Simulation summary

| compound | space group | case | method | remark | result |
|---|---|---|---|---|---|
| tetragonal zirconium silicate | #141 | Au interstitial (Au_i) | r²SCAN | this charge state isn't settled | Bader charge of the Au atom (defect charge -2) -0.74 e; Bader charge of the Au atom (defect charge -4) -1.46 e |
| cubic Zn7MgSe8 | #216 | Au interstitial (Au_i), ordered alloy | r²SCAN | - | Bader charge of the Au atom (defect charge +1) -0.11 e; Bader charge of the Au atom (defect charge 0) -0.40 e; Bader charge of the Au atom (defect charge -1) -0.70 e |